Computed values

| Crystal | Space group | Method | Result |
|---|---|---|---|
| monoclinic Al1 In2 S6 Y1 | C2/c | r²SCAN+rVV10 | shortest Al–S distance 2.25 Å; shortest In–S distance 2.47 Å; shortest Y–S distance 2.72 Å |
| tetragonal Cs2 F4 Pb1 | I4/mmm | r²SCAN shifted to the HSE06 gap | direct optical absorption onset E_onset at 1 μm⁻¹ 4.54 eV; calculated onset energy in excess of the band gap Eg 0.01 eV; direct optical absorption onset E_onset at 10 μm⁻¹ 4.87 eV; direct optical absorption coefficient α at λ = 589 nm 0.00 per μm; theoretical maximum power conversion efficiency of a 0.5 μm thick solar cell from direct absorption 0.0 % |
| MoRhIr6 | P-6m2 | r2SCAN meta-GGA | Mo 4d projected DOS at the Fermi level (states/eV per Mo atom) 0.74; Rh 4d projected DOS at the Fermi level (states/eV per Rh atom) 1.44; Ir 5d projected DOS at the Fermi level (states/eV per Ir atom) 0.87 |
| Ba4Cu3Ga | Pmm2 | r2SCAN meta-GGA | imaginary part of the interband dielectric function at 3 eV 7.4; imaginary part of the interband dielectric function at 5 eV 3.2 |